In the lab, unstrained Ta2O5 (orthorhombic) shows a band gap of 4.1 eV. With HSE06, we obtain for B-Ta₂O₅ (space group C2/c) ((100) biaxial strain, ε∥ = +2%, ε⊥ = 0) a computed VBM–CBM gap of 4.54 eV. With HSE06, we obtain for AlGaP2Te4Se4 (space group P1) (-0.5% uniaxial strain along [100]) (remark: doubtful) a hole conductivity effective mass (directional harmonic mean) of 0.486 mₑ.